Compound & Symmetry & Case & Method & Magnetic moment [μB per atom] & expt. \\
\hline
orthorhombic V$_{2}$Pd$_{3}$Au$_{3}$ & Fmmm, #69 & - & PBEsol & 0.65 & - \\
tetragonal La$_{2}$CrCu$_{3}$P$_{4}$ & P$\bar{4}$m2, #115 & constrained to the La$_{2}$CrIr$_{3}$P$_{4}$ lattice & PBEsol & 0.40 & - \\
D019 Fe$_{3}$Ge & - & under biaxial strain of -3.6% in the (0001) plane & MS2 & 1.60 & unstrained Fe3Ge (Ni3Sn type, P63/mmc): saturation moment per atom = 1.43 μB \\
monoclinic FeCo$_{4}$Pt$_{8}$ & C2/m, #12 & under an applied pressure of 8 GPa & PBEsol & 0.98 & - \\